Simulation summary

HISS gives Rh on Hf's site in monoclinic HfO2 (P21/c) (net spin 1 μB at charge 0 and 0 μB at charge -1) (remark: this method missed its lab check) a (0/1−) thermodynamic transition level above the valence band edge of 2.13 eV and a (0/1−) thermodynamic transition level below the conduction band edge of 4.44 eV.

r2SCAN+rVV10 with spin–orbit coupling predicts that free-standing 2H-MoSe$_{2}$ monolayer with In at the Mo site (remark: such values missed their lab check) has a (1−/2−) thermodynamic transition level above the valence band edge of 1.70 eV, a (1−/2−) thermodynamic transition level below the conduction band edge of -0.24 eV and an absolute (-1/-2) transition level (vacuum level = 0) of -3.78 eV.